Calculated properties

compound, symmetry, system, theory, remark, E_form [eV per atom], observed
Rb2AlGaS4, "C2, #5", superlattice period 1 + 1, PBEsol, -, -1.2, -
BeMgCdSSe2, "Pmm2, #25", superlattice period 1 + 1, HSE06, -, -1.0, -
La2MgPb, Fm-3m, -, PET-MAD-S 1.6 (machine-learned potential), -, -0.5, -
MnMoIr6, "P-3m1, #164", superlattice period 2 + 2, PET-OMat-S (machine-learned potential), -, -0.3, -
delafossite silver aluminum oxide, "R-3m, #166", -, r2SCAN, -, -2.2, -
Lu2TaNbO8, "P-1, #2", superlattice period 2 + 2, HSE06, -, -3.3, -
beta-Ti3Au, Pm-3n, -, r2SCAN, -, -0.4, -
NdYGa4Sb2, P4/mmm, 1 + 1 superlattice, PBEsol, "doubtful: the cells may be in different spin or electronic states, so their differences needn't come from the stated change", -0.6, -
BaLa2Fe, "R3m, #160", -, HSE06, -, 0.6, -
ZrTiSe2H2Br2, "R3m, #160", superlattice period 2 + 2, PET-OMAD-S+D3(BJ) (machine-learned potential), -, -1.2, -
MoTe2F, "R-3m, #166", -, PET-MAD-S 1.6 (machine-learned potential), doubtful: the cell's symmetry or starting geometry may have kept it from a lower structure, -0.5, -
PNBrCl, "Cm, #8", superlattice period 1 + 1, rev-vdW-DF2, -, -0.6, -
FeRuN4, "P2_12_12, #18", superlattice period 2 + 2, HSE06, -, 0.5, -
Na2NbCl2Br4, "C2/m, #12", -, PBEsol, -, -1.3, -
BaSb2, "P2_1/m, #11", -, r2SCAN, -, -0.9, -
MnPtNi2, I-4m2, -, SevenNet-0 (machine-learned potential), not the ground state, -0.2, -
Pb2CdSnS4, "P2/m, #10", -, r2SCAN, -, -0.6, -
Ag4Pb2Se3S3, "Cm, #8", superlattice period 2 + 2, AM05, doubtful: it includes the strain energy of another functional's geometry, -0.1, -
RbTlF2, "Amm2, #38", superlattice period 3 + 3, OFR2, doubtful: it includes the strain energy of another functional's geometry, -2.1, -
Cu3C, "R-3c, #167", -, r2SCAN, -, 0.6, -
Ga6N3P2As, "Pm, #6", -, SevenNet-0 (machine-learned potential), -, -0.2, -
W4B3C3, "Amm2, #38", superlattice period 1 + 1, r2SCAN, -, 0.3, -
TiCo2CuAlGa, "Pmc2_1, #26", superlattice period 2 + 2, PBEsol, -, -0.4, -
Pb2SeS, R-3m, 1 + 1 superlattice, SevenNet-0 (machine-learned potential), -, -0.6, -
A15 V3Sn, -, -, HSE06, -, -0.2, "formation enthalpy -66.9 kJ/mol (cubic, 298 K)"
MoAl5, P6322, -, PET-OMat-S (machine-learned potential), -, -0.2, -
CrHfCN, "I-4m2, #119", superlattice period 1 + 1, GAM, doubtful: it includes the strain energy of another functional's geometry, -0.1, -
SmScAs2, "R-3m, #166", -, r2SCAN, -, -1.6, -
CaYS2, P4/mmm, -, r2SCAN+SOC, doubtful: it includes the strain energy of another functional's geometry, -2.4, -
GeS2, I-42d, -, PBEsol, -, -0.3, GeS2 (phase not stated): formation enthalpy -125.4 kJ/mol (298 K)
CuAgO3, P2, 2 + 2 superlattice, MACE-MPA-0+D3(BJ) (machine-learned potential), -, -0.3, -
Pb2Sn2TeSSe2, "Cm, #8", superlattice period 1 + 1, optB88-vdW, doubtful: it includes the strain energy of another functional's geometry, -0.5, -